CsCl-type LaAg (space group Pm-3m, no. 221), (110) surface plane, thickness t = 8.0 Å
functional: MS0
density of states within about 0.2 eV of the Fermi level: 0.914 states/eV per atom

CrIr2Rh (space group I-4m2, no. 119), (100) surface plane, thickness t = 5.6 Å
functional: PBEsol
density of states within about 0.2 eV of the Fermi level: 1.283 states/eV per atom
spin polarisation near the Fermi level: 15.45 %
largest spin moment on one atom: 2.787 μB

CoIn6Bi2 (space group P-62m), (10-10) surface, 20.7 Å film
functional: PBEsol
remark: doubtful
density of states within about 0.2 eV of the Fermi level: 0.513 states/eV per atom

L12 Pt3In (space group Pm-3m, no. 221), (311) surface plane, thickness t = 7.2 Å
functional: r2SCAN+SOC
density of states within about 0.2 eV of the Fermi level: 0.782 states/eV per atom

InGa3, (100)-oriented film, t_film ≈ 8 Å, surface ∥ parent {110}_tet, Pd replacing the outermost Ga
functional: r2SCAN
density of states within about 0.2 eV of the Fermi level: 0.389 states/eV per atom

WPd4 (space group R-3m), (10-11) surface, 9.5 Å film
functional: WC
density of states within about 0.2 eV of the Fermi level: 1.279 states/eV per atom

Mg3Y3Pt2Al (space group P-62m), (10-10) surface, 6.4 Å film
functional: mBEEF
remark: doubtful
density of states within about 0.2 eV of the Fermi level: 0.689 states/eV per atom

Sc2RuCo (space group P4/mmm, no. 123), (110) surface plane, thickness t = 11.1 Å
functional: HSE06
remark: doubtful
density of states within about 0.2 eV of the Fermi level: 0.512 states/eV per atom

CaMgAu2 (space group R-3m, no. 166), (11-20) surface plane, thickness t = 9.3 Å
functional: r2SCAN
density of states within about 0.2 eV of the Fermi level: 0.410 states/eV per atom

Sc4GaC2Bi (space group P-6m2, no. 187)
functional: r2SCAN+D3(BJ)
density of states within about 0.2 eV of the Fermi level: 0.277 states/eV per atom

NbMoN (space group P4/nmm, no. 129), (101) surface plane, thickness t = 11.4 Å
functional: optB88-vdW
density of states within about 0.2 eV of the Fermi level: 0.525 states/eV per atom

W4Rh5Zn (space group P4/mmm), (110) surface, 3.9 Å film
functional: PBEsol
density of states within about 0.2 eV of the Fermi level: 0.884 states/eV per atom

LuZnSn2, (100)-oriented film, ≈8 Å thick, Lu → Y substitution at the outermost Lu sites
functional: r2SCAN
density of states within about 0.2 eV of the Fermi level: 0.527 states/eV per atom

AuZnGe (space group F-43m, no. 216), (110) surface plane, thickness t = 8.6 Å
functional: optPBE-vdW
remark: doubtful
density of states within about 0.2 eV of the Fermi level: 0.429 states/eV per atom

CrZn4 (space group I4/m, no. 87), (110) surface plane, thickness t = 12.6 Å
functional: HSE12s
density of states within about 0.2 eV of the Fermi level: 0.262 states/eV per atom
spin polarisation near the Fermi level: -10.67 %
largest spin moment on one atom: 4.045 μB

Fe2PtAu, (110)-oriented film, ≈8 Å thick, Au → Ag substitution at the outermost Au sites
functional: PBEsol
density of states within about 0.2 eV of the Fermi level: 0.859 states/eV per atom
spin polarisation near the Fermi level: -56.56 %
largest spin moment on one atom: 2.995 μB

Ta2Te2Se (space group C2/m, no. 12), freestanding sheet, thickness 1 layer
functional: rVV10
density of states within about 0.2 eV of the Fermi level: 0.468 states/eV per atom

Ti2C (space group P-3m1), (11-20) surface, 9.1 Å film
functional: vdW-DF3-opt2
density of states within about 0.2 eV of the Fermi level: 1.013 states/eV per atom

BaNiSn2 (space group R-3m, no. 166)
functional: PBEsol
density of states within about 0.2 eV of the Fermi level: 0.444 states/eV per atom
mean Fermi velocity: 5.773 10⁵ m/s
shear modulus (Hill average): 31.16 GPa
Young's modulus (Hill average): 79.15 GPa
elastic constant C11: 112.2 GPa
elastic constant C12: 36.15 GPa

Au3InGaSb, (100)-oriented film, thickness: approx. 8 Å, indexing: ordered cell, substitution: Al for outermost In
functional: r2SCAN
density of states within about 0.2 eV of the Fermi level: 0.343 states/eV per atom

Ag3In (space group I4/mmm), (100) surface, 4.2 Å film
functional: optB88-vdW
remark: doubtful
density of states within about 0.2 eV of the Fermi level: 0.306 states/eV per atom

MoVS3Se (space group Pm, no. 6), freestanding sheet, layer count 2
functional: rVV10
density of states within about 0.2 eV of the Fermi level: 0.626 states/eV per atom

TiMoVO6 (space group P42nm), (100) surface, 4.7 Å film
functional: PBEsol
density of states within about 0.2 eV of the Fermi level: 0.604 states/eV per atom

InPd4Sb3 (space group Imm2), (010) surface, 11.2 Å film
functional: r2SCAN
density of states within about 0.2 eV of the Fermi level: 0.609 states/eV per atom

LaAgCuGe2 (space group I-4m2), (100) surface, 8.5 Å film
functional: PBEsol
density of states within about 0.2 eV of the Fermi level: 0.548 states/eV per atom

ScCoC2, (100)-oriented film, slab thickness of about 12 Å
functional: r2SCAN
density of states within about 0.2 eV of the Fermi level: 0.241 states/eV per atom

Y5Ru4Ni (space group P4/mmm, no. 123), (101) surface plane, thickness t = 13.2 Å
functional: LDA
density of states within about 0.2 eV of the Fermi level: 0.713 states/eV per atom

Fe2CoPdNi2, (100)-oriented film, thickness: approx. 11 Å, indexing: ordered cell, substitution: Au for outermost Ni
functional: HSE12s
density of states within about 0.2 eV of the Fermi level: 0.301 states/eV per atom
spin polarisation near the Fermi level: -21.52 %
largest spin moment on one atom: 3.459 μB

TaWCr2 (space group Fm-3m), (110) surface, 8.6 Å film
functional: rev-vdW-DF2
density of states within about 0.2 eV of the Fermi level: 1.007 states/eV per atom

Y3Rh (space group Pnma, no. 62), (100) surface plane, thickness t = 10.6 Å
functional: r2SCAN
density of states within about 0.2 eV of the Fermi level: 1.366 states/eV per atom

TaPt (space group P4/mmm), (110) surface, 5.9 Å film
functional: PBEsol
density of states within about 0.2 eV of the Fermi level: 0.776 states/eV per atom

LaAg2Zn (space group R-3m)
functional: r2SCAN
density of states within about 0.2 eV of the Fermi level: 0.699 states/eV per atom
mean Fermi velocity: 4.877 10⁵ m/s